Simulation summary

formula  space group  system  method  remark  result  lab value
monoclinic In2Ge2O7  -  -  PBE+D3  -  m_h* (harmonic average over directions) 1.257 mₑ  -
KLaBiTaO6  P4mm  -  PBE  doubtful  m_h* (harmonic average over directions) 1.075 mₑ  -
monoclinic Zn2Sn3O8  C2/m  -  PBE+D3(BJ)  doubtful  m_h* (harmonic average over directions) 5.056 mₑ  -
monoclinic Pb3CdSe4  C2/m  -1.5% (100) biaxial strain  r²SCAN  -  m_h* (harmonic average over directions) 0.254 mₑ; ΔE vs. the undeformed cell 3.080 meV/atom; average in-plane stress (tensile positive) -1.145 GPa  -
rhombohedral ordered Hf0.5Ti0.5O2  R-3m  -  PBEsol  -  m_h* (harmonic average over directions) 0.635 mₑ  -
orthorhombic BaSrTiPbO6  Pmm2  +0.8% (001) biaxial strain  r²SCAN  doubtful  m_h* (harmonic average over directions) 1.241 mₑ  -
RbBiO2  R-3m  -  SCAN  -  m_h* (harmonic average over directions) 1.818 mₑ  -
rhombohedral Ca3Zn2O5  R-3m  -  r²SCAN  -  m_h* (harmonic average over directions) 0.935 mₑ  -
In2AlPSb2  I-4m2  -  r²SCAN  -  m_h* (harmonic average over directions) 0.129 mₑ  -
ordered Sn0.5Ge0.5Se  -  freestanding sheet, in-plane strain: +2%, biaxial  PBEsol  -  m_h* (harmonic average over directions) 0.197 mₑ; ΔE vs. the undeformed cell 6.309 meV/atom; mean in-plane stress (σ_xx + σ_yy)/2 (negative in compression) 1.166 N/m  -
CrSi2  P6422  +1.2% uniaxial strain along [0001]  LDA  -  m_h* (harmonic average over directions) 1.029 mₑ; ΔE vs. the undeformed cell 1.950 meV/atom; longitudinal stress in uniaxial tension (+) or compression (−) 4.577 GPa  unstrained CrSi2 (C40, P6222): hole mass = 5 m_e (density-of-states, approximate)
monoclinic WO3  P2_1/c  uniaxial ε_[100] = +2%, ε_⊥ = 0  PBE  doubtful  m_h* (harmonic average over directions) 1.670 mₑ  -